Calculated properties

LAK on r2SCAN geometries run on amorphous In-Ga-Zn oxide (In:Ga:Zn = 1:3:6), In atom (bonded to 5 O; 2.97 Å from the defect) at interstitial H (charge +1; as a hydroxyl; nearest metals Ga at 2.5 Å, Zn at 2.6 Å, In at 3.0 Å, Zn at 3.0 Å and Zn at 3.1 Å) (remark: such values missed their lab check, which had only other elements; a learned potential made the glass) finished: quadrupole coupling C_Q of ¹¹⁵In = 458 MHz
DFT-PBEsol run on W/Ag(111) (single adatom, 1.5% biaxial compression) (remark: not checked against measurements) finished: hopping diffusion barrier in the easiest direction = 0.031 eV
harmonic transition-state theory on optB88-vdW//rev-vdW-DF2 run on the reaction AlH(CH3)2* → Al(CH3)2* + H* on Al-terminated Al3Ti(110) precovered with 6.4 I per nm², 1.4 nm² cell (remark: the same calculation in rev-vdW-DF2 missed its lab check on clean surfaces' barriers; the layer has a lower arrangement that the search missed; the barrier may be far too high, as the path may not begin at the reactant's lowest pose; counts from the reactant's rearranged layer; the top may be too high, as its layer is in a higher form than the reactant's; any barrier to entering the layer is left out) finished: log10 of the reaction probability per collision from the gas (300 °C, if the layer doesn't block it) = -0.7
DFT-HSE06 run on cassiterite (tin dioxide), Zn(Sn), 0 charge state, total spin 1, close to C2v (remark: a lower, rearranged state exists) finished: net spin on all the O atoms = 2.04 electrons, net spin on all the Sn atoms = -0.03 electrons, net spin on all the Zn atoms = -0.01 electrons
HSE06 on r2SCAN+rVV10 geometries run on wurtzite Al0.67Sc0.33N with 4.17% of the anions replaced by As, zero stress, single Al32Sc16N46As2 SQS, lowest-energy unconstrained switching path found, 48 f.u. reversed (remark: not checked against measurements) finished: switching barrier = 57.7 meV per formula unit
harmonic transition-state theory on RPBE//rev-vdW-DF2 run on SiH3Cl* → SiH2Cl* + H* over Si-terminated tetragonal MoSi2(112) in the presence of 4.0 N(CH3)2 per nm², slab cell with a surface area of 1.24 nm² (remark: the reactant is unbound in this method, so this means little) finished: log10 of the forward rate constant in s⁻¹ (200 °C) = -2.4, log10 of the forward rate constant in s⁻¹ (300 °C) = 0.0, log10 of the forward rate constant in s⁻¹ (400 °C) = 1.6
HSE06 at r2SCAN's lattice run on C in Fd-3m, N on C's site next to interstitial H, charge +1, C3v symmetry, local vibrational mode: the only one, mainly a stretch of N-H (remark: rough, as the stretch pulls hard on its neighbours) finished: harmonic wavenumber = 2660 cm-1
DLPNO-CCSD(T)/CBS//B3LYP-D4 plus ωB97M-V/SMD solvation run on the aqueous oxidation of the Si-H bond of SiF3-H by H2O2 with F⁻, 3 further explicit waters, etchant at 1 mol/L, its parts already together, multistep oxidation (remark: this method missed its lab check; the change with temperature is unreliable) finished: log10 of the Eyring rate per bond in s⁻¹ (80 °C, 1 mol/L of preassociated etchant) = 0.5
RPBE//r2SCAN+rVV10 run on β-Si3N4(0001) with NH2 at 6.0 × 10¹⁴ cm⁻² and NH at 6.0 × 10¹⁴ cm⁻², reaction N-H* + SiHMe3 → N-SiMe3* + H2 (first ligand exchange), A_cell = 1.50 nm² (remark: not checked against measurements) finished: adsorption energy before reaction (negative if bound) = 0.18 eV, reaction energy (from the separated reactants to the separated products) = 0.11 eV, reaction energy (from the separated reactants to the adsorbed products, before desorption) = 0.11 eV, desorption energy of the gaseous product = 0.00 eV
DFT (LDA) run on Zn-Si co-doped wurtzite AlN with 16.7% Zn and 16.7% Si on the cation sites, (0001) layer under equibiaxial strain of -1%, one Al32Zn8Si8N48 special quasi-random cell, domain-wall-free polarity inversion through the h-BN-like layered structure (remark: not checked against measurements) finished: switching barrier = 553.8 meV per formula unit, energy of the reversed state relative to the start, with the dopants left in place = 0.3 meV per formula unit, spontaneous polarization (half the charge switched along c) = 144.6 μC/cm²
DFT-PBEsol run on RP Sr5Hf4O13, relaxed to zero stress (remark: not checked against measurements) finished: energy relative to 4 perovskite SrHfO3 + 1 rock-salt SrO = 61.2 meV per formula unit
DFT-r2SCAN run on hexagonal SiC (4H, P6₃mc) containing 7.6×10²⁰ Ti atoms/cm³ in place of 1.56% of the C atoms, periodically repeated neutral dopants, k site coordinated by 4 Si, r2SCAN lattice constants of the pristine host, site symmetry m, no SOC (remark: the same calculation in HSE06 missed its lab check; other states lie between the host-like edges) finished: calculated change in the band gap on doping (between the host-like band edges) = 0.151 eV